Computed values

Compound; Symmetry; System; Method; Remark; Result
hexagonal TiVAlN; P-6m2, no. 187; -; DFT-PBEsol; -; bulk modulus K 177 GPa
cubic YScAl4; F-43m, no. 216; -; WC; -; cell volume per atom 18.8 Å³/atom
Nb4VMo; P-3m1; -; DFT-PBEsol; -; room-temperature resistivity 21.2 μΩ-cm
tetragonal HgSb2; I4122, no. 98; -; TM; -; cell volume per atom 30.8 Å³/atom
rhombohedral PtPdCoNi3; R3m, no. 160; -; DFT-PBEsol; -; "Hill-averaged Poisson ratio 0.331; polycrystalline longitudinal elastic wave velocity vl 5.271 km/s; polycrystalline shear wave velocity 2.651 km/s; Debye temperature ΘD from the average sound velocity 387.1 K"
BaSrRu4P4; Cmmm; -; DFT-HSE06; -; cell volume per atom 19.0 Å³/atom
rhombohedral PbSe; R-3m, no. 166; -; BEEF-vdW; doubtful: it relaxed to a cell whose proportions differ from the given one's by over 8%; lowest zone-center optical phonon frequency (negative if imaginary) 19.30 1/cm
RbLiTiF6; P312; -; DFT-r2SCAN; -; cell volume per atom 15.9 Å³/atom
cubic CrPb4; Im-3m, no. 229; -; LAK; not the ground state; magnetization M 0.68 μ_B/atom
ZrIr2SSe5; Cm; at 3 GPa; rVV10; -; lowest zone-center optical phonon frequency (negative if imaginary) 65.94 1/cm
monoclinic ordered As0.5P0.5Bi2; Cm, no. 8; -; rVV10; -; calculated Eg 0.00 eV
Ga3NP2; C222; -; DFT-PBEsol; without LO-TO splitting; highest-frequency Γ mode without LO–TO splitting 513 1/cm